{"compound": "GePb3", "space_group": "P-4m2", "system": "pressure: 1 GPa", "method": "SCAN", "remark": "doubtful", "Fermi velocity averaged over the Fermi surface [10⁵ m/s]": 6.079}
{"compound": "lithium silver fluoride (LiAgF2)", "space_group": "Pmn21", "method": "r2SCAN meta-GGA", "one-third of the trace of the high-frequency dielectric tensor": 2.750, "n_avg (long-wavelength limit, mean over directions)": 1.658}
{"compound": "CuGaF2Cl2", "space_group": "P4mm", "method": "DFT-LDA", "remark": "doubtful", "wavenumber of the lowest-lying optical phonon at the Brillouin zone centre (negative if imaginary) [1/cm]": -118.6}
{"compound": "bismuth vanadium telluride (BiVTe3)", "system": "nanosheet", "method": "DFT (PBE)", "remark": "doubtful", "work function φ [eV]": 4.31}
{"compound": "Ag5NBr2", "space_group": "R-3m", "method": "DFT (PBE)", "remark": "doubtful: it includes the strain energy of another functional's geometry", "ΔEf [eV per atom]": 0.33}
{"compound": "GaAl2BN4", "space_group": "Cm", "method": "SevenNet-l3i5 (machine-learned potential)", "ΔEf [eV per atom]": -0.91}
{"compound": "ordered MnZr0.5Ti0.5O3", "space_group": "R3", "method": "rigid-ion Morse (force field)", "volume [Å³/atom]": 11.9}
{"compound": "Nb3Si5C4Ge4", "space_group": "Pm", "method": "PET-OMat-S (machine-learned potential)", "volume [Å³/atom]": 14.2}
{"compound": "VTe2", "system": "sheet", "method": "r2SCAN meta-GGA", "magnetic moment [μ_B/atom]": 0.46}
{"compound": "titanium monosilicide (TiSi)", "space_group": "Cmmm", "system": "applied [010]–[001] shear of +3.38%", "method": "DFT (PBEsol)", "average nearest-neighbor distance ⟨dNN⟩ [Å]": 2.616, "minimum first-shell coordination distance d_min of Ti [Å]": 2.616, "longest Ti–neighbour distance in the first coordination sphere [Å]": 2.848}
{"compound": "In6Se5S", "system": "nanosheet, uniaxial strain εxx = +2%, x ∥ shortest lattice vector", "method": "HSE06 hybrid DFT", "ionization potential [eV]": 6.49}
{"compound": "Ti4Mo2AlSn intermetallic", "space_group": "R-3m", "method": "DFT (PBE)", "volume [Å³/atom]": 16.6}